Simulation summary

According to PBEsol ΔSCF on r2SCAN geometries, S on C's site next to Si on C's site in 4H-SiC (P63mc) (4H polytype, charge +2, on the C site with 4 Si at 1.89 Å, atom: Si with 4 Si at 2.13 to 2.16 Å, part of the defect) (remark: such values missed their lab check; the frozen core may make Si's shifts 10 to 20% too large) has a Si 2p core-level shift with respect to the site-averaged pristine bulk value of -1.96 eV.
According to PBEsol ΔSCF on HSE06 geometries, a Si atom (bonded to 3 N at 1.76 to 1.86 Å and 1 Si at 2.48 Å; 1.8 Å from the defect's centre; 4.7 Å into the amorphous Si3N4 from the interface at the metal face (0001) of Al0.25Ga0.75N) at an N vacancy (charge -1; 5.3 Å into the amorphous Si3N4 from the interface at the N face (000-1) of Al0.25Ga0.75N) in a stack of Si3N4 on the polar faces of Al0.25Ga0.75N (remark: atoms' shifts narrowly missed their lab check; one small model of the interface; the frozen core made Si's shifts 12% too large in test molecules) has a Si 2p binding energy shift relative to the average inside the defect-free amorphous Si3N4 of -1.71 eV, an initial-state contribution to the Si 2p core-level shift relative to the mean line position inside defect-free amorphous Si3N4 of -1.30 eV and a final-state contribution to the Si 2p core-level shift relative to the mean line inside defect-free amorphous Si3N4 of -0.41 eV.
At the PBEsol ΔSCF on HSE06 geometries level, a Si atom (bonded to 1 H at 1.49 Å and 3 Si at 2.31 to 2.33 Å; bonded to the added H; 2.1 Å into the Si from the interface) at a Si vacancy with added H (charge 0; spin moment 1 μB; 3.0 Å into the Si from the interface) in a stack of Si(001) with an overlayer of SiO2 (model 3) (remark: atoms' shifts narrowly missed their lab check; one small model of the interface; the mean of any spin-split line; atoms move off their sites; the frozen core made Si's shifts 12% too large in test molecules) shows a Si 2p binding energy shift with respect to the average in the interior of defect-free silicon of -0.20 eV.
According to PBEsol ΔSCF on HSE06 geometries, a Si atom (bonded to 1 F at 1.59 Å, 1 O at 1.64 Å and 2 Si at 2.34 Å; bonded to the added F; 0.5 Å into the Si from the Si/SiO2 interface at the channel's upper face) at a Si dangling bond (backed by two Si and one O) with added F (charge 0; 0.2 Å into the amorphous SiO2 from the Si/SiO2 interface at the channel's upper face) in a stack of dielectric stack of HfO2 on nitrided SiO2 on the (001) surface of silicon (remark: atoms' shifts narrowly missed their lab check; one small model of the interface; the frozen core made Si's shifts 12% too large in test molecules) has a Si 2p binding energy shift with respect to the average in the interior of defect-free silicon of 1.75 eV, an initial-state contribution to the Si 2p core-level shift relative to the mean line position inside the defect-free Si of 1.00 eV and a final-state shift ΔEFS(Si 2p) from the mean line inside defect-free Si of 0.75 eV.